Simulation summary

[r2SCAN+rVV10 with HSE06 band edges] film of CuMnAs(001) on CuAlTe2(001) (remark: this method failed a lab check: a barrier's change between two metals on one substrate): electron barrier = 1.76 eV, hole barrier = 0.35 eV
[r2SCAN+rVV10] K(110)/CeO2(111) interface: spacing = 1.64 Å
[r2SCAN with HSE06 band edges] Nb3Rh on a CdS(10-10) substrate (remark: this method failed its lab check): electron barrier = -0.04 eV, hole barrier = 2.20 eV
[r2SCAN+rVV10] Zr2InN(0001)/InGaAs2(112) [zincblende (110)]: shortest distance across = 2.63 Å, interface dipole = 0.45 eV